HSE06 run on monoclinic HfO2, Ca-Sc pair (CaHf–ScHf) (remark: the host may rearrange around Ca_Hf–Sc_Hf(-1)) finished: net spin magnetic moment ms at defect charge -1 = 0 Bohr magnetons